Q: What does BEEF-vdW give for a neutral vacant carbon site (Vac_C) in Cr₃GaC₂ (space group P6₃/mmc) (48 atoms/cell) (remark: doubtful)?
A: The average DOS within approximately ±0.4 eV of the Fermi level is 0.885 states/eV per atom, the spin polarisation in the vicinity of the Fermi level is 22.90 %, the net magnetic moment of the simulation cell (spin only) is 25.59 Bohr magnetons and the maximum local spin moment is 1.613 Bohr magnetons.

Q: What does r²SCAN give for Mg₂Cd₃Se₃Te₂ (space group R3m)?
A: The orientationally averaged effective hole mass (harmonic average) is 0.353 m_e.

Task: estimate the HSE06 result for the (100) surface of Ir₂PdSi₂ (space group P4/mbm) (thickness t = 17.5 Å).
Answer: calculated bandgap 0.0 eV

Task: estimate the MACE-MPA-0 (machine-learned potential) result for Ba₃Pb₅Si₄O₁₆ (space group Pm).
Answer: formation energy -2.4 eV/atom

Q: What does HSE06 give for Al substituting for Zn in ZnIn3AsTe4 (space group P1) (1 in 4)?
A: The calculated electronic gap between occupied and empty levels is 0.000 eV.

Task: estimate the GAM result for a neutral vacant iron site (Vac_Fe) (next to 11 Fe and 3 Sn) in Fe₅Sn (space group P3̄m1) (36-atom supercell, Sn-rich conditions) (remark: doubtful: it includes the strain energy of another functional's geometry).
Answer: defect formation enthalpy ΔHf 1.7 eV

Q: What does HSE06 give for the neutral titanium self-interstitial (Tiᵢ) in Ti₆CuAl (space group P6̄m2) (24 atoms/cell)?
A: The average DOS within approximately ±0.4 eV of the Fermi level is 0.732 states/eV per atom.

Q: What does r²SCAN give for HgSbTeI (space group Cm)?
A: The orientationally averaged effective hole mass (harmonic average) is 0.400 m_e.